With the RPA on the bulk modulus (on r2SCAN's orbitals), we obtain for Zr4PbC3 (R-3m) a bulk modulus by the RPA of 163 GPa.
With the RPA on the bulk modulus (on r2SCAN's orbitals), we obtain for Ti2PdCu2 (P4/nmm) a bulk modulus by the RPA of 147 GPa.